Computed values

## adsorbate-free Cu(111) against model SiOCH (methylated a-SiO<sub>2</sub>, 2.8 Si-bound CH<sub>3</sub> and 1.4 OH per square nanometre), initial uptake of bis(ethylcyclopentadienyl)ruthenium after the inhibitor 1-octanethiol (100 Pa; a full layer wherever it stays), precursor supplied at 10 Pa
transition-state theory on rev-vdW-DF2//r2SCAN+rVV10 (no better than guessing on published processes) results
remark: this method missed its lab check on sticking probabilities; first steps on ideal surfaces, not a film's selectivity; one patch of a glass that a learned potential made; the limits are for a further step that takes 1 s or no time; the slab may have a lower form; this approach missed its lab check on selectivity; uptake on Cu(111) is rough; uptake on SiOCH may be too high
lower limit of log10 of the uptake rate on Cu(111) over that on SiOCH (150 °C): -93.7
lower limit of log10 of the uptake rate on Cu(111) over that on SiOCH (250 °C): -74.3
upper limit of log10 of the uptake rate on Cu(111) over that on SiOCH (150 °C): -82.8
upper limit of log10 of the uptake rate on Cu(111) over that on SiOCH (250 °C): -67.9